Computed values

Ti2V2C3 (space group C2/m), (010) surface, 4.5 Å film / HISS / work function: 3.41 eV
Ti$_6$In$_2$N(111) surface (space group Fm$\bar{3}$m, No. 225), slab thickness = 4.8 Å / DFT (PBEsol) / density of states within about 0.2 eV of the Fermi level: 1.795 states/eV per atom